DFT results

At the BEEF-vdW level, Nb5Ga3(101) surface (I4/mcm) (9.0 Å thick film) shows a WF of 4.2 eV.
According to r²SCAN, NbMo4(101) surface (I4/m) (8.6 Å thick film) has an average DOS within approximately ±0.2 eV of the Fermi level of 0.752 states/eV per atom.